{"formula": "HfTiN", "sg": "Pmn21", "xc": "DFT-PBEsol", "bulk resistivity at room temperature [μΩ cm]": 30}
{"formula": "B1 strontium monotelluride", "xc": "DFT-PBEsol", "directionally averaged lattice thermal conductivity κL at 300 K [W/m-K]": 9.225, "isotropic average of the lattice thermal conductivity tensor at 300 K in the absence of isotopic disorder [W/m-K]": 9.520}